Relaxed structures from a DFT study of a free-standing 3.11 nm thick (111) film of Ir (Fm-3m); 14 atomic layers, with 7.8 N atoms/nm² adsorbed in an ordered layer on the top face

They can include metastable forms, forms that only their symmetry keeps from distorting, and reference structures, such as a clean host or a free molecule. Many lattices were held, and may come from another functional.

A film (28 Ir and 1 N atoms), relaxed in PBEsol:
29
Lattice="4.0861 2.3591 0 -1.362 2.3591 0 0 0 43.9" pbc="T T F"
Ir 1.361 0.8 7.677
Ir 2.723 3.16 7.677
Ir -0.001 0.014 9.836
Ir 1.361 2.373 9.835
Ir 0.002 1.587 12.032
Ir 2.725 1.587 12.032
Ir 1.367 0.801 14.244
Ir 2.729 3.159 14.245
Ir 0.009 0.014 16.451
Ir 1.371 2.373 16.452
Ir 0.016 1.586 18.661
Ir 2.74 1.586 18.661
Ir 0.024 3.159 20.866
Ir 2.749 3.159 20.867
Ir -1.33 2.371 23.073
Ir 1.395 2.372 23.074
Ir 0.04 1.584 25.284
Ir 1.402 3.943 25.286
Ir 0.046 3.157 27.494
Ir 2.768 3.155 27.492
Ir -1.32 2.366 29.694
Ir 1.407 2.367 29.703
Ir 0.058 1.586 31.909
Ir 1.416 3.943 31.915
Ir 0.064 3.161 34.083
Ir 2.787 3.161 34.102
Ir 1.373 2.341 36.343
Ir 2.674 4.664 36.431
N 0.079 1.592 37.55

A film (28 Ir and 1 N atoms), relaxed in PBEsol:
29
Lattice="4.0861 2.3591 0 -1.362 2.3591 0 0 0 43.9" pbc="T T F"
Ir 1.36 0.8 7.66
Ir 2.722 3.159 7.661
Ir -0.001 0.014 9.819
Ir 1.361 2.373 9.819
Ir -0.001 1.587 12.016
Ir 2.723 1.587 12.016
Ir 1.359 0.799 14.23
Ir 2.721 3.158 14.229
Ir -0.005 0.012 16.438
Ir 1.357 2.371 16.438
Ir -0.005 1.585 18.648
Ir 2.72 1.585 18.647
Ir 1.358 0.799 20.853
Ir 2.72 3.158 20.852
Ir -0.006 0.011 23.06
Ir 1.357 2.371 23.06
Ir -0.006 1.584 25.273
Ir 2.719 1.585 25.27
Ir 1.359 0.799 27.475
Ir 2.718 3.156 27.479
Ir 1.355 2.37 29.68
Ir 4.076 2.368 29.684
Ir -0.003 1.586 31.888
Ir 2.718 1.584 31.908
Ir 1.344 0.791 34.049
Ir 2.709 3.151 34.115
Ir 4.061 2.359 36.319
Ir 1.392 2.391 36.372
N 1.277 0.752 37.512

A film (28 Ir and 1 N atoms), relaxed in r2SCAN:
29
Lattice="4.0861 2.3591 0 -1.362 2.3591 0 0 0 43.9" pbc="T T F"
Ir 1.359 0.799 7.546
Ir 2.721 3.158 7.547
Ir -0.004 0.012 9.721
Ir 1.358 2.371 9.722
Ir -0.003 1.586 11.934
Ir 2.721 1.586 11.934
Ir 1.359 0.799 14.165
Ir 2.721 3.158 14.164
Ir -0.004 0.012 16.389
Ir 1.358 2.371 16.389
Ir -0.006 1.584 18.616
Ir 2.719 1.584 18.615
Ir 1.357 0.798 20.839
Ir 2.719 3.157 20.838
Ir -0.006 0.011 23.064
Ir 1.358 2.371 23.061
Ir -0.008 1.583 25.292
Ir 2.716 1.583 25.289
Ir 1.356 0.798 27.511
Ir 2.715 3.155 27.517
Ir 1.355 2.37 29.733
Ir 4.076 2.368 29.74
Ir -0.003 1.586 31.958
Ir 2.718 1.584 31.982
Ir 1.347 0.792 34.133
Ir 2.709 3.151 34.21
Ir 4.073 2.366 36.427
Ir 1.403 2.397 36.496
N 1.276 0.751 37.639
